formula & case & method & remark & result \\
\hline
hydroxylated monoclinic HfO$_2$(001) surface (7.6 bridging OH/nm²) & surface O atom (bonded to 2 Hf; 0.8 Å below the adsorbate-free surface's top heavy atom) beside reacted hexafluorobutadiene (turned into C4HF6 (with H from the slab, on Hf and O)), at a coverage of 0.95/nm² & r2SCAN ΔSCF on r2SCAN+rVV10 geometries & its lab check passed, but had no case like this; other products may be lower & O 1s BE (vs. E$_{vac}$ of the adsorbate-free surface, one-point calibration to experiment) 534.17 eV; O 1s BE shift from the substrate signal -1.13 eV; initial-state part of BE(O 1s) − BE(substrate O 1s) -1.15 eV; O 1s core-level shift from the substrate line (final-state part only) 0.02 eV \\
α-cristobalite SiO$_2$(101) surface with 4.9 single silanol groups per nm² & O atom (in C7H9MgO3; bonded to C and O; one of 2 alike) of the adsorbed product of the step O-Mg(EtCp)* + O3 → O-Mg(EtCpO3)* (earlier: Mg(EtCp)2 binds at O-H and loses EtCp as EtCpH), at a coverage of 0.61/nm² & PBEsol ΔSCF on r2SCAN+rVV10 geometries & its lab check passed, but had no case like this; the product may have lower forms; less sure, as electrons probably drifted into a level that the hole pulls down & O 1s BE (vs. E$_{vac}$ of the adsorbate-free surface, one-point calibration to experiment) 538.07 eV; O 1s BE shift from the substrate signal 0.13 eV \\